Calculations on the recoil ejection of H2O from the surface of fluorinated monoclinic HfO2(001), with 7.6 bridging F per nm², then modified (added HF: 5.7 per nm²) (whole H₂O group kicked along the outward surface normal, 1 O–Hf bond to the surface, group's O atom 0.31 Å below the topmost atom, 1.06 nm² cell, 0 K) with RPBE on r²SCAN geometries (remark: not checked against measurements) yield a frozen-atom removal energy (to take neutral H2O far away with every atom frozen) of 0.92 eV.